| formula | space group | method | magnetization M [μB per atom] |
|---|---|---|---|
| Ta2VSiC | Cmcm | DFT (r2SCAN) | 0.00 |